Computed values

At the optB88-vdW//rev-vdW-DF2 level, the elementary step NH3(ad) → NH2(ad) + H(ad) on acac-modified Mo(321) (ligand density 1.8 nm⁻²) (1.67 nm² cell, acac: acetylacetonate) (remark: the same calculation in rev-vdW-DF2 missed its lab check on clean surfaces' barriers; the layer has a lower arrangement that the search missed; the clean surface's cell may differ in width) shows a TS energy shift, covered minus clean surface, gas-referenced of 0.03 eV.